Relaxed structures from a DFT study of a free-standing (01-11) film of 6 cation layers cut from hexagonal (P-3m1) La2O3; indexed on a 3.9 × 3.9 × 6.1 Å cell, 2×1 cell, with 5 HF taken up on each face per 55 Å² cell

They can include metastable forms, forms that only their symmetry keeps from distorting, and reference structures, such as a clean host or a free molecule. Many lattices were held, and may come from another functional. Learned potentials proposed many of the starting structures, and made any amorphous part.

A film (10 F, 10 H, 24 La and 36 O atoms), relaxed in r2SCAN+rVV10:
80
Lattice="7.8549 0 0 1.9637 6.9654 0 0 0 34.5" pbc="T T F"
H 8.014 2.56 7.004
H 5.196 5.537 7.385
O 7.464 2.907 7.715
F 1.719 1.107 7.892
H 5.148 3.014 7.894
O 4.263 3.027 8.286
O 5.532 5.662 8.279
F 2.147 5.754 8.46
F 5.787 0.334 8.724
La 7.876 4.79 8.992
La 3.551 1.013 9.287
La 7.898 1.2 9.541
La 3.819 4.748 9.877
O 1.748 3.327 10.111
F 6.342 3.196 10.187
O 1.781 0.01 10.588
F 6.206 5.729 10.714
O 8.774 6.141 10.932
H 7.943 6.629 10.998
O 4.019 1.627 11.644
O 7.811 1.682 12
H 7.984 4.944 12.064
La 1.987 2.758 12.424
La 5.854 2.753 12.566
O 3.905 4.656 12.709
La 5.806 6.549 12.938
O 7.779 4.595 12.954
La 2.071 6.583 13.038
O 5.825 0.599 13.717
O 2.04 0.702 13.737
O 1.956 3.353 14.819
O 5.879 3.308 14.854
La 3.921 4.466 15.503
La 7.844 4.466 15.521
O 1.991 6.358 15.711
O 5.862 6.301 15.765
La 1.959 1.228 16.024
La 5.886 1.183 16.015
O 3.92 2.322 16.705
O 7.851 2.344 16.705
O 3.921 4.999 17.795
O 7.853 5.02 17.796
La 1.958 6.115 18.477
La 5.886 6.159 18.486
O 5.911 1.042 18.736
O 1.926 0.985 18.79
La 3.929 2.876 18.979
La 7.851 2.877 18.998
O 5.893 4.034 19.646
O 1.962 3.99 19.682
O 1.877 6.641 20.764
O 5.947 6.743 20.784
La 1.846 0.759 21.463
O 3.994 2.747 21.547
La 5.966 0.793 21.563
O 7.868 2.686 21.792
La 5.919 4.59 21.935
La 1.93 4.584 22.076
H 3.789 2.398 22.437
O 3.961 5.66 22.5
O 7.754 5.716 22.857
H 3.83 0.712 23.503
O 2.999 1.2 23.569
F 5.567 1.614 23.787
O 0.173 0.367 23.914
F 5.431 4.147 24.314
O 2.17 4.014 24.389
La 7.953 2.593 24.624
La 3.874 6.142 24.96
La 8.221 6.329 25.214
La 3.896 2.552 25.509
F 4.022 0.043 25.777
F 1.771 1.587 26.041
O 6.241 1.68 26.223
O 7.511 4.315 26.216
H 6.626 4.328 26.609
F 2.198 6.233 26.609
O 4.309 4.435 26.786
H 6.577 1.805 27.117
H 3.758 4.782 27.496

A film (10 F, 10 H, 24 La and 36 O atoms), relaxed in r2SCAN+rVV10:
80
Lattice="7.8549 0 0 1.9637 6.9654 0 0 0 34" pbc="T T F"
H 5.62 1.826 6.988
H 9.124 5.613 7.152
F 3.635 2.946 7.509
O 5.705 1.098 7.612
H 1.068 3.081 7.555
O 8.064 3.036 7.993
O 1.621 5.616 8.048
F 6.07 5.741 8.244
F 1.887 0.326 8.367
La 3.952 4.8 8.786
La 7.528 0.982 9.044
La 3.989 1.192 9.248
La 7.745 4.741 9.64
F 2.349 3.124 9.887
O 5.628 3.404 9.907
O 5.712 0.012 10.313
F 2.251 5.639 10.507
O 4.789 6.226 10.676
H 4.001 6.771 10.794
O 7.955 1.614 11.405
O 3.895 1.694 11.753
H 4.066 4.976 11.813
La 5.921 2.759 12.188
La 1.942 2.762 12.298
O 7.813 4.659 12.465
O 3.897 4.608 12.704
La 1.887 6.548 12.709
La 6.007 6.59 12.78
O 1.902 0.612 13.46
O 5.978 0.697 13.497
O 1.961 3.321 14.585
O 5.887 3.34 14.59
La 3.93 4.467 15.27
La 7.847 4.464 15.251
O 5.917 6.363 15.44
O 1.949 6.301 15.51
La 1.957 1.181 15.739
La 5.898 1.23 15.795
O 3.905 2.328 16.459
O 7.876 2.336 16.458
O 3.949 5.022 17.542
O 7.834 5.013 17.543
La 1.956 6.12 18.205
La 5.898 6.168 18.261
O 5.906 1.047 18.488
O 1.939 0.988 18.561
La 3.924 2.884 18.73
La 7.862 2.885 18.749
O 1.968 4.011 19.411
O 5.894 4.028 19.415
O 1.878 6.654 20.504
O 5.954 6.737 20.541
La 1.849 0.76 21.221
La 5.968 0.802 21.292
O 3.957 2.74 21.297
O 7.896 2.691 21.535
La 5.914 4.587 21.703
La 1.934 4.59 21.813
H 3.79 2.373 22.188
O 3.96 5.655 22.247
O 7.755 5.735 22.597
H 3.856 0.574 23.206
O 3.068 1.12 23.325
F 5.605 1.711 23.494
O 0.181 0.371 23.687
O 2.228 3.943 24.093
F 5.506 4.226 24.114
La 7.966 2.608 24.36
La 3.867 6.157 24.754
La 8.182 6.368 24.957
La 3.904 2.548 25.215
F 4.005 0.057 25.636
F 1.785 1.608 25.756
O 6.234 1.733 25.953
O 7.648 4.313 26.008
H 6.79 4.269 26.446
O 2.15 6.252 26.389
F 4.218 4.403 26.492
H 6.586 1.735 26.849
H 2.234 5.524 27.012

A film (10 F, 10 H, 24 La and 36 O atoms), relaxed in r2SCAN+rVV10:
80
Lattice="7.8549 0 0 1.9637 6.9654 0 0 0 34.3" pbc="T T F"
H 4.196 2.824 7.001
H 9.096 5.842 7.398
O 3.612 3.128 7.705
F 5.72 1.206 7.847
H 1.295 3.212 7.886
O 8.287 3.225 8.32
O 9.495 5.904 8.273
F 6.046 5.907 8.49
F 1.922 0.523 8.958
La 3.859 5.049 8.969
La 7.505 1.246 9.364
La 4.068 1.407 9.499
La 7.801 4.94 9.928
O 5.839 3.163 10.039
F 2.515 3.393 10.224
O 5.733 0.134 10.593
H 5.476 4.34 10.642
F 2.361 5.933 10.705
O 5.245 5.294 11.068
O 7.922 1.735 11.734
O 3.88 1.699 11.937
H 4.101 4.885 12.176
La 5.931 2.771 12.503
La 1.941 2.815 12.607
O 7.95 4.715 12.731
La 1.911 6.594 12.957
La 5.988 6.605 12.997
O 3.708 4.663 13.061
O 1.939 0.646 13.729
O 5.943 0.73 13.753
O 5.896 3.374 14.833
O 1.955 3.314 14.909
La 7.858 4.498 15.535
La 3.925 4.489 15.563
O 5.93 6.367 15.715
O 1.948 6.325 15.788
La 1.962 1.195 16.023
La 5.899 1.241 16.064
O 3.922 2.342 16.743
O 7.864 2.349 16.738
O 3.952 5.044 17.838
O 7.842 5.028 17.826
La 1.958 6.139 18.497
La 5.906 6.185 18.55
O 1.944 1.01 18.846
O 5.909 1.055 18.775
La 3.929 2.9 19.016
La 7.868 2.897 19.028
O 1.971 4.025 19.699
O 5.902 4.042 19.699
O 1.885 6.668 20.793
O 5.959 6.75 20.827
La 1.855 0.773 21.51
La 5.974 0.816 21.58
O 3.966 2.752 21.583
O 7.901 2.701 21.827
La 5.921 4.599 21.988
La 1.94 4.603 22.1
H 3.799 2.388 22.475
O 3.966 5.666 22.533
O 7.761 5.749 22.882
H 3.862 0.58 23.492
O 3.077 1.128 23.614
F 5.613 1.718 23.785
O 0.189 0.379 23.977
O 2.235 3.949 24.379
F 5.512 4.233 24.398
La 7.974 2.615 24.648
La 3.875 6.164 25.042
La 8.189 6.377 25.244
La 3.911 2.555 25.503
F 4.012 0.064 25.925
F 1.793 1.616 26.05
O 6.242 1.741 26.242
O 7.653 4.322 26.293
H 6.794 4.277 26.73
O 2.158 6.254 26.675
F 4.23 4.41 26.778
H 6.594 1.745 27.139
H 2.239 5.526 27.299
